Al3PAs2 in Imm2 by r2SCAN meta-GGA (remark: doubtful) -> mean electron mass 0.32 m_e